DFT results

compound, space group, measured, functional, average electron effective mass [mₑ]
tetragonal radium titanium oxide (Ra3Ti2O7), I4/mmm, -, DFT-r2SCAN, 0.77
triclinic bismuth copper vanadium oxide (BiCu2VO6), P-1, -, DFT-r2SCAN, 5.20
cubic chromium fluoride (CrF3), Fd-3m, -, r²SCAN+U, 9.60
Tl2V8O21, C2/m, -, DFT-r2SCAN, 1.80
C12H12F3NO3S, P1, -, r²SCAN+rVV10, 8.10
monoclinic AuC3NH5Cl, P21/m, -, r²SCAN+rVV10, 2.90
monoclinic barium indium iridium oxide (Ba2InIrO6), C2/m, -, DFT-HSE06, 3.00
trigonal barium calcium osmium oxide (BaCaOsO6), P312, -, DFT-r2SCAN, 1.60
orthorhombic niobium oxide (Nb2O5), P212121, Nb2O5 (phase not stated): electron mass 3 m_e (density-of-states), DFT-r2SCAN, 4.90
monoclinic cesium potassium molybdenum oxide (CsKMoO4), P21/m, -, DFT-r2SCAN, 3.90
trigonal RbNiAsCl6, P312, -, r²SCAN+U+rVV10, 23.00
rhombohedral strontium thorium plutonium nitride (Sr3Th3PuN8), R-3m, -, DFT-r2SCAN, 6.20
rhombohedral sodium lanthanum cerium sulfide (Na4LaCe3S8), R-3m, -, DFT-r2SCAN, 10.00
orthorhombic C5H5AgClN3O3, P21212, -, r²SCAN+rVV10, 5.40
tetragonal cesium strontium lead bromide (Cs2SrPbBr6), P4/mmm, -, r²SCAN+rVV10, 0.30
trigonal yttrium iridium oxide (YIr2O6), P-31m, -, DFT-r2SCAN, 6.80
triclinic Mg3Mn3O4(BO3)2, P1, -, r²SCAN+U, 6.10
rhombohedral rubidium dysprosium scandium selenide (Rb4Dy3ScSe8), R-3m, -, r²SCAN+rVV10, 0.73
triclinic CdZn2(PO4)2, P-1, -, DFT-r2SCAN, 0.45
VCrAl, C2/m, -, DFT-r2SCAN, 2.40
orthorhombic Cs(HF)(H2PO4), Pbca, -, DFT-r2SCAN, 0.51
Cu3ZnMn4O12, Im-3, -, r²SCAN+U, 1.10
rhombohedral thallium thulium yttrium sulfide (Tl4TmY3S8), R-3m, -, r²SCAN+rVV10, 0.90
monoclinic TlH2F3, C2/c, -, DFT-r2SCAN, 0.79
Zn2TeF8, C2/m, -, DFT-r2SCAN, 1.40
monoclinic silver hafnium telluride (Ag2HfTe3), P21/m, -, r²SCAN+rVV10, 0.47
monoclinic Al2Ge2O7, C2/c, -, DFT-r2SCAN, 0.41
monoclinic rubidium bismuth scandium selenide (Rb3Bi2ScSe6), C2/m, -, r²SCAN+rVV10, 0.51
triclinic C7H5NO5Sr, P-1, -, r²SCAN+rVV10, 11.00
orthorhombic strontium zinc zirconium nitride (SrZnZr2N4), Cmcm, -, DFT-r2SCAN, 0.59
KGaI2, Cm, -, r²SCAN+rVV10, 0.36
K3Ac3NpO8, R-3m, -, DFT-r2SCAN, 3.40